Computed values

r2SCANh predicts that Ga16PN15 [P3m1] has a calculated band gap with spin-orbit coupling of 2.08 eV, a density of 5.99 g/cm³ and an energy above competing phases of 76 meV/atom.